Simulation summary

We ran PBE on an atomically thin sheet of ZrSSe and found that its unit-cell parameter a is 3.735 Å, its ⟨dNN⟩ is 2.613 Å and its distance between the outermost atomic planes is 3.028 Å.